First-principles data

Q: What does HSE06 ΔSCF on r2SCAN+rVV10 geometries give for a C atom (in C2H5Zn; bonded to 3 H and C) of the adsorbed product of the step O-H* + ZnEt2 → O-ZnEt* + C2H6 on β-Si3N4 (0001) facet functionalized with OH at 6.0/nm² and NH at 6.0/nm² (θ = 0.67 nm⁻²) (remark: not checked against measurements; the surface is metastable, as it has a lower form; the product may have lower forms)?
A: The shift in C 1s core-electron binding energy from that of C bonded to 3 H and C in gas-phase ZnEt2 is -0.34 eV.

Q: What does DFT-PBEsol give for Au on Ga's site in β-Ga2O3 (C2/m) (octahedral Ga site, neutral)?
A: The distance between Au and its 5th closest O neighbour is 2.46 Å, the spring constant along the line from gold to the 5th closest oxygen atom is 2.4 eV/Å², the distance between Au and its 6th closest O neighbour is 2.50 Å and the spring constant along the line from gold to the 6th closest oxygen atom is 2.5 eV/Å².

Q: What does RPBE//rev-vdW-DF2 give for the reaction Hf(NH2)Cp2* → HfCp2* + NH2* on Hf/N-terminated HfN(100) (remark: this method puts whole depositions too far uphill)?
A: The reaction energy with each species adsorbed separately is 0.25 eV.

Q: What does PBEsol on HSE06 geometries give for a Sc-on-Ga substitution adjacent to a F interstitial in gallium nitride (GaN) (charge 0, spin 1/2, about Cs symmetry, nucleus: Ga with 4 N at 1.94 to 1.95 Å, 4.15 Å from the atom with the most spin, mean of 2 alike) (remark: this charge is never the stable one)?
A: The C_Q(⁶⁹Ga) is -1.19 MHz and the net spin within the atom's Voronoi cell is 0.004 electrons.

Task: estimate the DFT-PBEsol result for the band of the rock of CH3 bonded to Ru and Si (the 2nd highest in wavenumber of 3 such; one mode per cell) at the reacting site after the step SiHMe3 → SiMe3* + H* on pristine Ru(0001) slab (1.0 nm² surface cell) (remark: not checked against measurements; the product may have lower forms).
Answer: IR intensity per cell from the dynamic dipole normal to the surface 0.1 km/mol

Q: What does DFT-r2SCAN give for an As interstitial in zinc-blende ZnS (No. 216) (remark: the spin is unsure; a lower state may be missing; the guest may have taken a host atom's site)?
A: The unpaired electron count at charge +3 is 0.0.

Task: estimate the HSE06 ΔSCF on r2SCAN+rVV10 geometries result for a surface In atom (bonded to H and 3 As; 0.1 Å below the adsorbate-free surface's top heavy atom) beside the adsorbed product of the step H2 → H* + H* (H2 dissociates at a bond to H) on bare InAs(110) surface (θ = 0.64 nm⁻²) (remark: its lab check passed, but had no case like this; its calibration, in a metal, may not carry over; the product may have lower forms).
Answer: E_B(In 3d5/2) (adsorbate-free surface E_vac = 0, calibrated to one experimental line) 448.81 eV

Q: What does binary-encounter-Bethe (BEB) theory on G0W0 levels//ωB97X-D3(BJ) give for gaseous PtOBr2 (name: dibromooxoplatinum) (remark: not checked against measurements; a ground state's spin is unsure)?
A: The k_ion (Maxwellian electrons, k_BT = 2 eV) is 4.2e-16 m³/s, the k_ion (Maxwellian electrons, k_BT = 3 eV) is 3.5e-15 m³/s, the k_ion (Maxwellian electrons, k_BT = 5 eV) is 2.3e-14 m³/s and the k_ion (Maxwellian electrons, k_BT = 10 eV) is 1.1e-13 m³/s.

Task: estimate the DFT-r2SCAN result for migration of the vanadium interstitial in titanium disilicide (TiSi2) (No. 63) (axes a < c < b).
Answer: Bader charge of V in the lowest-energy configuration 0.22 e, magnetic moment of the vanadium atom in the minimum-energy configuration 0 μB, ground-state relaxation volume 25.8 Å³, minimum V-Si distance in the ground state 2.21 Å and minimum V-Ti distance in the ground state 2.59 Å

Q: What does ωB97X-D3(BJ) give for the reactant complex of the gas-phase protolysis TaBr5 + HN(CH3)2 → Ta(N(CH3)2)Br4 + HBr (singlet)?
A: The tantalum–bromine distance for the bond that the reaction cleaves is 2.49 Å, the Mayer bond order of the reaction's scissile Ta–Br bond is 1.09, the hydrogen–nitrogen distance for the bond that the reaction cleaves is 1.02 Å, the Mayer bond order of the reaction's scissile H–N bond is 0.94, the Ta–N separation for the bond created by the reaction is 2.37 Å and the Mayer bond order (MBO) of the Ta–N bond created during the reaction is 0.41.

Task: estimate the HSE06 ΔSCF result for an O atom (bonded to 2 Ge at 1.75 Å with an angle of 123°; 3.7 Å from the defect's centre; 1.8 Å into the amorphous GeO2 from the interface) at a Ge dangling bond (backed by three Ge) (charge 0; spin moment 1 μB; at the interface) in a stack of (001)Ge/GeO2 structure (model no. 2) (remark: atoms' shifts narrowly missed their lab check; one small model of the interface; the mean of any spin-split line).
Answer: O 1s binding energy shift relative to the average inside the defect-free amorphous GeO2 -0.67 eV

Q: What does unimolecular rate theory on PBE0-D3(BJ) give for gaseous IrCl3 (10 Pa in N2 diluent (100 Pa)) (remark: the same calculation in ωB97M-V missed its lab check on main-group rates; the vapour is mostly oligomers, which may decompose faster; faster routes may be missing; spin-orbit coupling is treated only roughly)?
A: The log10(k_max / s⁻¹) for total one-step unimolecular decomposition via monomers at 100 °C, with k_max an upper bound is -29.1, the log10(k_max / s⁻¹) for total one-step unimolecular decomposition via monomers at 200 °C, with k_max an upper bound is -18.9, the log10(k_max / s⁻¹) for total one-step unimolecular decomposition via monomers at 300 °C, with k_max an upper bound is -12.3, the log10(k_max / s⁻¹) for total one-step unimolecular decomposition via monomers at 400 °C, with k_max an upper bound is -7.8 and the temperature at which an upper bound on the total one-step unimolecular decomposition rate by way of monomers reaches 0.01 s⁻¹ is 660 °C.

Q: What does LAK with a full core hole on r2SCAN geometries give for an O atom (of a hydroxyl; neighbours In at 2.12 Å (which has 4 O), In at 2.32 Å (5 O), In at 2.60 Å (6 O); H at 0.973 Å; 0.97 Å from the defect) at interstitial H (charge +1; as a hydroxyl; nearest metals In at 2.5 Å, In at 2.7 Å, In at 2.8 Å, Zn at 2.9 Å and Zn at 3.1 Å) in amorphous phase of In-Ga-Zn-O with 2:1:3 cation stoichiometry (remark: such values missed their lab check; a learned potential made the glass)?
A: The O K-edge XANES onset shift (same atom, with defect minus without) is 2.28 eV and the E_centroid(with defect) − E_centroid(without defect) for the same atom's O K-edge absorption is 0.89 eV.

Q: What does RPBE give for platinum silicide (PtSi) (No. 62) (MnP-type cell with c > a > b, [010] shear loading on (101), otherwise stress-free) (remark: not checked against measurements; in r2SCAN the structure is unstable, or nearly so, even before it's strained; earlier instabilities weren't tested)?
A: The engineering shear strain γ_m corresponding to the stress maximum is 15.8 %.

Q: What does harmonic transition-state theory on RPBE//rev-vdW-DF2 give for the reaction HCl* → Cl* + H* on Si-terminated Mo3Si(110) precovered with 8.9 C per nm² (1.35 nm² cell) (remark: the surface itself rearranges; may include a further rebuilding of the surface)?
A: The log₁₀ of the forward rate constant k_f (s⁻¹) at 200 °C is 8.7, the log₁₀ of the forward rate constant k_f (s⁻¹) at 300 °C is 9.3, the log₁₀ of the forward rate constant k_f (s⁻¹) at 400 °C is 9.7 and the log10 k_b (s⁻¹ per site, unit coverages) at 300 °C is -4.6.

Q: What does HSE06//r2SCAN+rVV10 give for bare 2×2-reconstructed Si(111) containing adatoms and rest atoms, following chlorine adsorption to 7.8 × 10¹⁴ cm⁻² (1.53 nm² supercell) (remark: a rebuilt layer, which a real surface needn't reach; r2SCAN+rVV10 missed its lab check on level shifts)?
A: The shift of the vacuum level from the unmodified surface, relative to the potential deep in the slab is 0.98 eV.

Q: What does ωB97M-V/SMD//B3LYP-D4 give for the third transition state in the aqueous cleavage of the Hf-N bond of HfF3-NH2 (a cluster model of the oxidised surface of a nitride of Hf) by H2O2 (keeping its O-O bond) (3 further explicit waters, etchant at 1 mol/L, a path on which the metal first binds the new group; at this point: Hf-N breaks and H transfer)?
A: The Hf(central)–N(leaving) Wiberg index is 0.15, the IAO net charge q(Hf) of the central atom is 1.79 e and the IAO charge on the leaving N is -0.83 e.

Q: What does optB88-vdW//rev-vdW-DF2 give for the reaction CH2CH(O)CCH* → CHCCH(CH)O* + H* on Rh(100) (remark: not checked against measurements)?
A: The reaction energy with each species adsorbed separately is 0.06 eV.

Task: estimate the DFT-HSE06 result for a La-on-Zr substitution adjacent to a H interstitial in monoclinic zirconia (No. 14) (ground-state structure at each charge state q) (remark: not checked against measurements).
Answer: change in defect formation energy at -1.5% volumetric strain under hydrostatic deformation, charge state -2, Fermi level at the VBM 282 meV, change in defect formation energy at +1.5% volumetric strain under hydrostatic deformation, charge state -2, Fermi level at the VBM -251 meV, E_form(ε_biax = +2%) − E_form(ε_biax = 0), (001) plane, q = -2, E_F = E_V -504 meV, ΔE^f (q = -2, E_F = E_v, σ ∥ [100], ε = -1%) 110 meV and ΔE^f (q = -2, E_F = E_v, σ ∥ [100], ε = +1%) -115 meV

Task: estimate the r2SCAN+rVV10 result for one N2 molecule in amorphous SnO2 (at one cell's bottleneck, in a ring of 6 Sn and 6 O atoms, centred 1.28 Å from the nearest atom of the undisturbed glass, closest contact N to O 2.17 Å, at the transition state) (remark: a learned potential made the glass; bonds of the glass change; for the intact gas, which may also react with the glass; a lower path may be missing).
Answer: net AIM charge on the molecule -0.15 e, molecular bond length d 1.121 Å, maximum host-atom displacement 1.34 Å and host strain energy 2.95 eV

Task: estimate the HSE06 on r2SCAN geometries result for a Zn atom (bonded to 3 O and 1 H; to 5 O without the defect; 1.71 Å from the defect) at an O vacancy holding one H (charge -1; as H on metal; the missing O was bonded to 1 In and 3 Zn; nearest metals Zn at 1.9 Å, Zn at 2.1 Å, In at 2.3 Å, Zn at 2.4 Å and Zn at 2.8 Å) in amorphous In-Zn oxide (In:Zn = 1:2) (remark: such values missed their lab check; a learned potential made the glass; it may ionize in a larger cell; metals trap two of the electrons, and in HSE06 such forms are almost never as stable as charge +1).
Answer: C_Q (e²qQ/h) of ⁶⁷Zn -19.6 MHz

Q: What does r2SCAN+rVV10 give for a lone Br atom on free-standing 2D h-BN with a 6-atom ring vacancy, the pore rim of 6 atoms each carrying one H (at the landing position)?
A: The largest harmonic wavenumber from the guest-only partial Hessian (sheet frozen) is 100 cm-1.

Q: What does DFT-r2SCAN give for polar orthorhombic (Pca21) ZrO2 with La on 6.25% of the cation sites and Ta on 6.25% of the cation sites ((001) film at -2% biaxial strain, one quasi-random Zr28La2Ta2O64 cell, uniform polarization reversal with oxygen crossing the cation planes, through Pbcm) (remark: the same calculation in r2SCAN+rVV10 missed its lab check; real films switch at far lower fields)?
A: The E_c,int from the path's maximum slope, forward direction is 13.8 MV/cm and the intrinsic coercive field from the maximum slope of the switching path, backward is 12.8 MV/cm.

Task: estimate the HSE06 on r2SCAN geometries result for an In atom (bonded to 6 O; 3.37 Å from the defect) at an O vacancy (charge +2; the missing O was bonded to 3 In and 1 Zn; nearest metals In at 2.0 Å, Zn at 2.4 Å, In at 2.5 Å, In at 2.6 Å and Zn at 3.2 Å) in non-crystalline In-Zn oxide of metal composition In:Zn = 2:1 (remark: such values missed their lab check, which had only other elements; a learned potential made the glass).
Answer: ¹¹⁵In quadrupolar coupling constant C_Q -143 MHz